{"formula": "MnIn2", "sg": "P4/mmm", "xc": "HSE06", "incompressibility [GPa]": 42}
{"formula": "Bi3O4Br", "sg": "P4/mmm", "xc": "PBEsol", "remark": "doubtful", "directionally averaged hole effective mass (harmonic mean) [m₀]": 2.943}